DFT results

* gaseous Sc(SH)3⁻, doublet, anion of: tris(sulfanyl)scandium: ωB97X-D3(BJ) shortest Sc-S distance (center to ligand) 2.476 Å, longest Sc-S distance (center to ligand) 2.498 Å, smallest S-Sc-S angle 116 degrees, largest S-Sc-S angle 124 degrees